{"compound": "a-SiO2 (4.1 OH/nm²)", "system": "band of the bend of OH bonded to Si (mixed with the Si-O stretch of OH bonded to Si; motion of the slab's own bonds; the 3rd highest in wavenumber of 3 such; one mode per cell) at the reacting site after the step O-H* + SiH3(NiPr2) → O-SiH3* + HNiPr2, cell covering 1.5 square nanometres", "method": "PBEsol", "remark": "such values missed their lab check in r2SCAN+rVV10; one small patch, and a learned potential made the glass; the product may have lower forms; less sure, as it couples to atoms that were held", "harmonic wavenumber [cm-1]": 861}
{"compound": "clean Si(001)-(2×1) surface", "system": "band of the scissor of SiH2 bonded to C and Si (mixed with the antisymmetric deformation of SiH3 bonded to Si; one mode per cell) at the reacting site after the step Si2H6(g) → Si2H5* + H* (at the two atoms of one dimer (bare Si and bare C)), cell covering 2.4 square nanometres", "method": "rev-vdW-DF2", "remark": "the product may have lower forms", "harmonic wavenumber [cm-1]": 870}
{"compound": "2H-molybdenum disulfide", "system": "hydrogen interstitial (H_{i}), 2H polytype, at the measured lattice, charge -1, Cs symmetry, local vibrational mode: the highest of 3, mainly a stretch of S-H", "method": "HSE06", "remark": "rough, as the stretch pulls hard on its neighbours", "harmonic wavenumber [cm-1]": 1987}
{"compound": "zinc-blende boron nitride", "system": "hydrogen interstitial (H_{i}), charge +1, Cs symmetry, local vibrational mode: the highest of 2, mainly a stretch of N-H", "method": "r2SCAN", "remark": "rough, as the stretch pulls hard on its neighbours", "harmonic wavenumber [cm-1]": 3520, "harmonic wavenumber (D in place of the defect's H) [cm-1]": 2563, "harmonic wavenumber (¹⁵N in place of ¹⁴N at an N 1.00 Å from the defect's H) [cm-1]": 3514}
{"compound": "α-alumina", "system": "carbon substitutional on oxygen next to a hydrogen interstitial (C_{O}–H_{i}), charge +3, C1 symmetry, local vibrational mode: the 2nd highest of 4, a bend or wag of H across its bond to C", "method": "HSE06 at r²SCAN's lattice", "harmonic wavenumber [cm-1]": 1657}
{"compound": "4H-silicon carbide", "system": "scandium substitutional on silicon next to a native carbon interstitial (Sc_{Si}–C_{i}), 4H polytype, charge +1, Cs symmetry, local vibrational mode: the only one, mainly a stretch of C-C", "method": "PBEsol at r²SCAN's lattice", "harmonic wavenumber [cm-1]": 1677}
{"compound": "HfO2", "space_group": "Pca21", "system": "interstitial H, charge -1, C1 symmetry, local vibrational mode: the 3rd highest of 3", "method": "r2SCAN", "harmonic wavenumber [cm-1]": 1122, "harmonic wavenumber (96-site cell, one k-point) [cm-1]": 1126, "harmonic wavenumber (D in place of the defect's H) [cm-1]": 849}
{"compound": "gaseous SiClI⁻", "system": "doublet, anion of: chloroiodosilylene", "method": "ωB97X-D3(BJ)", "harmonic wavenumber (mode 1 of 3 in ascending order) [cm-1]": 115, "harmonic wavenumber (mode 2 of 3 in ascending order) [cm-1]": 285, "harmonic wavenumber (mode 3 of 3 in ascending order) [cm-1]": 409}
{"compound": "bixbyite In2O3", "space_group": "Ia-3", "system": "Zr on In's site next to interstitial O, charge +1, C1 symmetry, local vibrational mode: the 2nd highest of 2, an asymmetric Zr-O-In stretch", "method": "r2SCAN", "remark": "its lab check passed, but had no case like this; may lie within the host's longitudinal optical band", "harmonic wavenumber [cm-1]": 658, "harmonic wavenumber (¹⁸O in place of ¹⁶O at the defect's O) [cm-1]": 643}
{"compound": "gaseous WF2Cl", "system": "name: chlorodifluorotungsten", "method": "ωB97X-D3(BJ)", "harmonic wavenumber (mode 1 of 6 in ascending order) [cm-1]": 116, "harmonic wavenumber (mode 2 of 6 in ascending order) [cm-1]": 122, "harmonic wavenumber (mode 3 of 6 in ascending order) [cm-1]": 161, "harmonic wavenumber (mode 4 of 6 in ascending order) [cm-1]": 420, "harmonic wavenumber (mode 5 of 6 in ascending order) [cm-1]": 683, "harmonic wavenumber (mode 6 of 6 in ascending order) [cm-1]": 690}
{"compound": "β-Si3N4(0001) surface terminated with 6.0 NH2 and 6.0 NH per nm²", "system": "band of the rock of NH2 bonded to Mo (one mode per cell) at the reacting site after the step N-MoF5* + NH3 → N-MoF4(NH2)* + HF (earlier: MoF6 binds at N-H and loses F as HF; one surface proton had also moved), cell covering 1.5 square nanometres", "method": "PBEsol", "remark": "such values missed their lab check in r2SCAN+rVV10; the product may have lower forms", "harmonic wavenumber [cm-1]": 696}
{"compound": "gaseous SrBr2⁻", "system": "doublet, anion of: strontium dibromide", "method": "ωB97X-D3(BJ)", "harmonic wavenumber (mode 1 of 3 in ascending order) [cm-1]": 44, "harmonic wavenumber (mode 2 of 3 in ascending order) [cm-1]": 174, "harmonic wavenumber (mode 3 of 3 in ascending order) [cm-1]": 210}
{"compound": "gaseous LaBr2", "system": "name: lanthanum dibromide", "method": "ωB97X-D3(BJ)", "harmonic wavenumber (mode 1 of 3 in ascending order) [cm-1]": 42, "harmonic wavenumber (mode 2 of 3 in ascending order) [cm-1]": 236, "harmonic wavenumber (mode 3 of 3 in ascending order) [cm-1]": 260}
{"compound": "clean Ge(001)-2×1", "system": "band of the scissor of SiH2 bonded to Ge and Si (mixed with the antisymmetric deformation of SiH3 bonded to Si; one mode per cell) at the reacting site after the step Si2H6(g) → Si2H5* + H* (at neighbouring atoms of two dimers in one row (bare Ge and bare Ge)), 2.6 nm² cell", "method": "PBEsol", "remark": "the product may have lower forms", "harmonic wavenumber [cm-1]": 856}
{"compound": "ordered Hf0.5Zr0.5O2", "space_group": "Pc", "system": "oxygen monovacancy next to a hydrogen interstitial (V_{O}–H_{i}), polar orthorhombic phase, Hf and Zr in alternate (001) planes, charge +1, at a 3-fold site of O, C1 symmetry, local vibrational mode: the 2nd highest of 3", "method": "HSE06 at r²SCAN's lattice", "remark": "the H fills the vacancy; the structure may be metastable in r2SCAN", "harmonic wavenumber [cm-1]": 976}
{"compound": "cubic yttrium oxide", "space_group": "Ia-3", "system": "aluminum substitutional on yttrium next to a silicon substitutional on yttrium (Al_{Y}–Si_{Y}), charge -1, C1 symmetry, local vibrational mode: the highest of 5 found about its light atoms", "method": "r2SCAN", "remark": "its lab check passed, but had no case like this; the structure may be metastable in r2SCAN", "harmonic wavenumber [cm-1]": 714, "harmonic wavenumber (³⁰Si in place of ²⁸Si at the defect's Si) [cm-1]": 711}
{"compound": "gaseous InHF⁻", "system": "singlet, anion of: fluorohydridoindium", "method": "ωB97X-D3(BJ)", "harmonic wavenumber (mode 1 of 3 in ascending order) [cm-1]": 409, "harmonic wavenumber (mode 2 of 3 in ascending order) [cm-1]": 512, "harmonic wavenumber (mode 3 of 3 in ascending order) [cm-1]": 1219}
{"compound": "beta-gallium oxide", "space_group": "C2/m", "system": "oxygen monovacancy next to a hydrogen interstitial (V_{O}–H_{i}), charge +1, at a 3-fold site of O, Cs symmetry, local vibrational mode: the only one, mainly a stretch of Ga-H", "method": "r2SCAN", "remark": "the H fills the vacancy", "harmonic wavenumber [cm-1]": 1645, "harmonic wavenumber (D in place of the defect's H) [cm-1]": 1173}
{"compound": "gaseous AsO2F⁺", "system": "doublet, cation of: fluorodioxoarsenic", "method": "ωB97X-D3(BJ)", "harmonic wavenumber (mode 1 of 6 in ascending order) [cm-1]": 219, "harmonic wavenumber (mode 2 of 6 in ascending order) [cm-1]": 222, "harmonic wavenumber (mode 3 of 6 in ascending order) [cm-1]": 260, "harmonic wavenumber (mode 4 of 6 in ascending order) [cm-1]": 779, "harmonic wavenumber (mode 5 of 6 in ascending order) [cm-1]": 847, "harmonic wavenumber (mode 6 of 6 in ascending order) [cm-1]": 1123}
{"compound": "adsorbate-free Cu(111)", "system": "band of the skeletal bend at NH bonded to C and two Cu (mixed with the bend of NH bonded to C and two Cu; one mode per cell) at the reacting site after the step aniline → NHPh* + H* (aniline dissociates at a bond to H), cell covering 0.9 square nanometres", "method": "rev-vdW-DF2", "remark": "such values missed their lab check in r2SCAN+rVV10; the product may have lower forms", "harmonic wavenumber [cm-1]": 462}
{"compound": "wurtzite gallium nitride", "space_group": "P6_3mc", "system": "lithium substitutional on gallium next to a lithium interstitial (Li_{Ga}–Li_{i}), charge -1, Cs symmetry, local vibrational mode: the 2nd highest of 9 found about its light atoms, mainly a stretch of N-Li", "method": "PBEsol at r²SCAN's lattice", "remark": "further local modes may be missing; may lie within the host's longitudinal optical band", "harmonic wavenumber [cm-1]": 750}
{"compound": "gaseous OsH2⁻", "system": "quartet, anion of: osmium dihydride", "method": "ωB97X-D3(BJ)", "harmonic wavenumber (mode 1 of 4 in ascending order) [cm-1]": 138, "harmonic wavenumber (mode 2 of 4 in ascending order) [cm-1]": 140, "harmonic wavenumber (mode 3 of 4 in ascending order) [cm-1]": 1515, "harmonic wavenumber (mode 4 of 4 in ascending order) [cm-1]": 1829}